- ZnTa2O6 [Pbcn]: G₀W₀@r2SCAN (with r2SCAN's spin-orbit coupling added) calculated direct bandgap Eg,dir (G0W0 with SOC) 6.06 eV, calculated Eg,dir − Eg (G0W0+SOC) 0.12 eV